Simulation summary

r²SCAN+rVV10 with HSE06 band edges run on Fm-3m LiF(100)/P-3m1 CaZn2P2(10-11), lattice match 2 finished: valence-band edge of LiF above that of CaZn2P2 = -5.84 eV, conduction-band edge of LiF above that of CaZn2P2 = 4.51 eV
r²SCAN+rVV10 with HSE06 band edges run on I4/mmm Ba2ZnN2(001)/F-43m InP(100) finished: valence-band edge of Ba2ZnN2 above that of InP = 0.554 eV, conduction-band edge of Ba2ZnN2 above that of InP = 0.356 eV
r²SCAN+rVV10 with HSE06 band edges run on R-3m CdCN2(01-12) on R-3c Al2O3(01-12), fit 2 finished: valence-band edge of CdCN2 above that of Al2O3 = 1.30 eV, conduction-band edge of CdCN2 above that of Al2O3 = -3.30 eV
r²SCAN+rVV10 with HSE06 band edges run on P-4m2 AlGaAs2(100) [zincblende (110)]/Pnma LaRhO3(001) finished: valence-band edge of AlGaAs2 above that of LaRhO3 = 1.12 eV, conduction-band edge of AlGaAs2 above that of LaRhO3 = 0.720 eV
r²SCAN+rVV10 with HSE06 band edges run on I-42d ZnSnP2(110) on F-43m InP(110) finished: valence-band edge of ZnSnP2 above that of InP = 0.0482 eV, conduction-band edge of ZnSnP2 above that of InP = 0.383 eV
r²SCAN+rVV10 with HSE06 band edges run on Ia-3 Gd2O3(110)/P31c Si3N4(10-10) (remark: 4f levels left out) finished: valence-band edge of Gd2O3 above that of Si3N4 = -1.76 eV, conduction-band edge of Gd2O3 above that of Si3N4 = -2.51 eV
r²SCAN+rVV10 with HSE06 band edges run on R-3 CaSnO3(10-14)/F-43m BP(110) finished: valence-band edge of CaSnO3 above that of BP = -3.28 eV, conduction-band edge of CaSnO3 above that of BP = -0.426 eV
r²SCAN+rVV10 with HSE06 band edges run on Pbca PdSe2(001)/C2/m Ga2O3(100) finished: valence-band edge of PdSe2 above that of Ga2O3 = 2.68 eV
r²SCAN+rVV10 with HSE06 band edges run on P63mc CdS(11-20)/F-43m BAs(110) finished: valence-band edge of CdS above that of BAs = -1.58 eV, conduction-band edge of CdS above that of BAs = -1.14 eV
r²SCAN+rVV10 with HSE06 band edges run on Fm-3m SrO(100)/I-43d Sc4C3(100) finished: valence-band edge of SrO above that of Sc4C3 = -3.25 eV, conduction-band edge of SrO above that of Sc4C3 = 0.560 eV
r²SCAN+rVV10 with HSE06 band edges run on F-43m NbFeSb(110)/Pnma Sb2Se3(100) finished: valence-band edge of NbFeSb above that of Sb2Se3 = 0.608 eV, conduction-band edge of NbFeSb above that of Sb2Se3 = 0.523 eV
r²SCAN+rVV10 with HSE06 band edges run on I41/a BaAu2O4(100)/P63/mmc MoTe2(0001) finished: valence-band edge of BaAu2O4 above that of MoTe2 = -1.61 eV, conduction-band edge of BaAu2O4 above that of MoTe2 = 0.187 eV
r²SCAN+rVV10 with HSE06 band edges run on R-3m RbLuS2(10-14)/P-3m1 BaMg2Sb2(10-11) finished: valence-band edge of RbLuS2 above that of BaMg2Sb2 = -1.64 eV, conduction-band edge of RbLuS2 above that of BaMg2Sb2 = 0.430 eV
r²SCAN+rVV10 with HSE06 band edges run on P-4m2 Si3Ge(110) [diamond structure (100)]/P63mc MgTe(11-20) finished: valence-band edge of Si3Ge above that of MgTe = 0.776 eV, conduction-band edge of Si3Ge above that of MgTe = -1.51 eV
r²SCAN+rVV10 with HSE06 band edges run on P21/c NdS2(010)/Fm-3m CaS(100), lattice match 2 (remark: 4f levels left out) finished: valence-band edge of NdS2 above that of CaS = 0.750 eV, conduction-band edge of NdS2 above that of CaS = -1.63 eV
r²SCAN+rVV10 with HSE06 band edges run on P213 FeSi(100)/P63/mmc MoTe2(0001) finished: valence-band edge of FeSi above that of MoTe2 = 0.124 eV, conduction-band edge of FeSi above that of MoTe2 = 0.371 eV
r²SCAN+rVV10 with HSE06 band edges run on P-3m1 CaMg2N2(0001)/P-3m1 CaZn2P2(0001) finished: valence-band edge of CaMg2N2 above that of CaZn2P2 = -0.0459 eV, conduction-band edge of CaMg2N2 above that of CaZn2P2 = 1.76 eV
r²SCAN+rVV10 with HSE06 band edges run on Fm-3m Mg2Ge(111) on Fm-3m BaF2(111), fit 3 finished: valence-band edge of Mg2Ge above that of BaF2 = 7.00 eV, conduction-band edge of Mg2Ge above that of BaF2 = -1.41 eV
r²SCAN+rVV10 with HSE06 band edges run on R-3c TeO3(01-12)/Fm-3m HfO2(110) finished: valence-band edge of TeO3 above that of HfO2 = -1.74 eV, conduction-band edge of TeO3 above that of HfO2 = -4.03 eV
r²SCAN+rVV10 with HSE06 band edges run on Fd-3m Lu2Ti2O7(110)/Pm-3m SrTiO3(110) finished: valence-band edge of Lu2Ti2O7 above that of SrTiO3 = -0.472 eV, conduction-band edge of Lu2Ti2O7 above that of SrTiO3 = 0.464 eV
r²SCAN+rVV10 with HSE06 band edges run on Fm-3m MgS(100)/Fd-3m C(100) finished: valence-band edge of MgS above that of C = -2.91 eV, conduction-band edge of MgS above that of C = -4.38 eV
r²SCAN+rVV10 with HSE06 band edges run on Pnma Ca2Si(001)/R-3m RbNdO2(10-14) (remark: 4f levels left out) finished: valence-band edge of Ca2Si above that of RbNdO2 = 3.21 eV, conduction-band edge of Ca2Si above that of RbNdO2 = -0.899 eV
r²SCAN+rVV10 with HSE06 band edges run on Pnnm FeAs2(101) on I41/amd Mg2NF(001) finished: valence-band edge of FeAs2 above that of Mg2NF = 1.67 eV, conduction-band edge of FeAs2 above that of Mg2NF = -0.674 eV
r²SCAN+rVV10 with HSE06 band edges run on P63/m Ba4Ta2O9(10-10) on Pnma LaInO3(001) finished: valence-band edge of Ba4Ta2O9 above that of LaInO3 = 0.855 eV, conduction-band edge of Ba4Ta2O9 above that of LaInO3 = 2.11 eV
r²SCAN+rVV10 with HSE06 band edges run on P-43m Cu3NbSe4(110)/R-3 CaSnO3(10-14) finished: valence-band edge of Cu3NbSe4 above that of CaSnO3 = 2.41 eV, conduction-band edge of Cu3NbSe4 above that of CaSnO3 = -0.246 eV
r²SCAN+rVV10 with HSE06 band edges run on F-43m BP(110)/P4mm BaTiO3(110) finished: valence-band edge of BP above that of BaTiO3 = 2.69 eV, conduction-band edge of BP above that of BaTiO3 = 1.35 eV
r²SCAN+rVV10 with HSE06 band edges run on Fm-3m Li2O(111)/F-43m CdSe(111)A finished: valence-band edge of Li2O above that of CdSe = -1.12 eV, conduction-band edge of Li2O above that of CdSe = 4.16 eV
r²SCAN+rVV10 with HSE06 band edges run on Fm-3m Na2Te(110)/Pn-3m Cu2O(110), lattice match 2 finished: valence-band edge of Na2Te above that of Cu2O = -0.732 eV, conduction-band edge of Na2Te above that of Cu2O = 0.0352 eV
r²SCAN+rVV10 with HSE06 band edges run on F-43m TiPtSn(110)/P213 FeSi(110) finished: valence-band edge of TiPtSn above that of FeSi = -0.0160 eV, conduction-band edge of TiPtSn above that of FeSi = -0.266 eV
r²SCAN+rVV10 with HSE06 band edges run on Cmcm MgTi2O5(110) on P2/c ScNbO4(010) finished: valence-band edge of MgTi2O5 above that of ScNbO4 = 0.344 eV, conduction-band edge of MgTi2O5 above that of ScNbO4 = -0.342 eV
r²SCAN+rVV10 with HSE06 band edges run on Fm-3m PbTe(100)/F-43m InSb(100) finished: valence-band edge of PbTe above that of InSb = -0.478 eV
r²SCAN+rVV10 with HSE06 band edges run on R-3m Bi2Se3(0001) on Fm-3m ThO2(111) finished: valence-band edge of Bi2Se3 above that of ThO2 = 0.975 eV, conduction-band edge of Bi2Se3 above that of ThO2 = -4.83 eV